Simulation summary

We ran PET-MAD-S 1.6+D3(BJ) (machine-learned potential) on FeGa3 (P42/mnm) (+3% biaxial strain in the (001) plane, other dimensions held) and found that its energy relative to the unstrained cell is 21.29 meV/atom and its mean in-plane stress, positive in tension is 7.183 GPa.

We ran PBEsol on AuGaSeTe (#156) (at 2 gigapascals) and found that its volume is 27 Å³/atom.

We ran PBEsol on InAlPAs (#25) (-1.5% isotropic strain within the (001) plane) (remark: doubtful) and found that its mean electronic relative permittivity is 10.54 and its long-wavelength refractive index (mean over directions) is 3.247.

When NdNiPdAl3 (P63/mmc) (-0.5% biaxial strain in the (0001) plane) is calculated with SevenNet-0 (machine-learned potential), the energy relative to the unstrained cell is 0.483 meV/atom and the mean in-plane stress, positive in tension is -0.893 GPa.

When ordered PbGe0.25Sn0.75 (#3) (-1% [001] uniaxial strain) is calculated with LDA, the volume is 33 Å³/atom.

When KLiNb2S6 (R32) is calculated with r2SCAN, the theoretical band gap is 0.0 eV.

When TaNb2VO10 (#6) (+2% [010] uniaxial strain) is calculated with r2SCAN, the electron effective mass is 2.36 m_e.

When YSc2Al3N6 (#5) is calculated with PBEsol, the formation energy is -1.5 eV/atom.

We ran r2SCAN on CrFe4B2Si (#140) (at 10 gigapascals) and found that its magnetic moment is 1.0 μB/atom.

We ran r2SCAN on ordered MnGa0.5Al0.5 (#47) (↑↓↑↓ spin stacking of (001) planes) (remark: doubtful: it includes the strain energy of another functional's geometry) and found that its energy relative to the ferromagnetic start is 185.2 meV per Mn atom.

We ran SevenNet-0 (machine-learned potential) on GaAlTe3 (#12) and found that its shear modulus (Hill average) is 11.00 GPa and its Young's modulus (Hill average) is 29.84 GPa.

We ran PBEsol on YRu2RhSi2 (#65) (under +3.38% shear between [100] and [001]) and found that its mean distance to the nearest neighbour is 2.501 Å, its shortest distance from Si to its first shell of neighbours is 2.363 Å and its longest distance from Si to its first shell of neighbours is 2.433 Å.

We ran PBE on Li2Ni3SbO8 (R-3m) (+1.5% biaxial strain in the (0001) plane) and found that its magnetic moment is 0.2 μB/atom.

We ran PBE on ordered PbTe0.5S0.5 (#166) (-1% [11-20] uniaxial strain) and found that its volume is 31 Å³/atom.

When SrPbTi2O6 (Pmm2) (+0.8% biaxial strain in the (100) plane) is calculated with PBEsol, the volume is 12 Å³/atom.

We ran LDA on SnMgO2 (#99) and found that its formation energy is -1.8 eV/atom.